Simulation summary

* Sn2SiGe3 (P3m1, trigonal): optB88-vdW lowest ω_opt(Γ) (< 0 if imaginary) 41.22 1/cm
* Pb4SSe2Te (R3m, rhombohedral), at 6 GPa: HSE06 lowest ω_opt(Γ) (< 0 if imaginary) 44.73 1/cm
* Ti4WRu3 (P4/mmm, tetragonal): MACE-MPA-0 (machine-learned potential) lowest ω_opt(Γ) (< 0 if imaginary) 69.77 1/cm
* CsNa2BiBr6 (R3), +1.2% biaxial strain in the (0001) plane: PBEsol lowest ω_opt(Γ) (< 0 if imaginary) 29.42 1/cm, ⟨ε∞⟩ 3.452, n∞ (orientational average) 1.858, double refraction (ne − no) -0.015